Calculated properties

formula	case	method	remark	result
ferroelectric orthorhombic (Pca2_1) HfO2(111) sandwiched between short-circuited Si-terminated NiSi2(111) electrodes	monodomain ferroelectric 6 cation layers thick, NiSi2 (CaF2 structure) constrained to its in-plane lattice, abrupt interfaces, polarization with respect to Fm-3m fluorite	PBEsol with a finer k-mesh on r²SCAN+rVV10 geometries	the same calculation in r2SCAN+rVV10 missed its lab check; the electrode is strained by up to 6.5%; includes any change in the interface's bonding	ΔΦ_B for electrons (P away from electrode − P toward electrode) -0.40 eV
a-InGaZnO4 model prepared by cooling at 3 K/ps	In atom (bonded to 5 O; to 6 O without the defect; 2.51 Å from the defect) at an O vacancy (charge +2; the missing O was bonded to 1 In, 1 Ga and 2 Zn; nearest metals Zn at 2.2 Å, In at 2.5 Å, Ga at 2.7 Å, Zn at 3.0 Å and In at 3.5 Å)	LAK on r²SCAN geometries	such values missed their lab check, which had only other elements; a learned potential made the glass; includes a lasting rearrangement of the glass	¹¹⁵In quadrupolar coupling constant C_Q -342 MHz